InGa3AlP2As3 [Cm]; r2SCAN+D3(BJ) (remark: doubtful: it includes the strain energy of another functional's geometry); mixing energy relative to In₄AlP₂As₃ and Ga₄AlP₂As₃ in the Cm structure: 6.468 meV atom⁻¹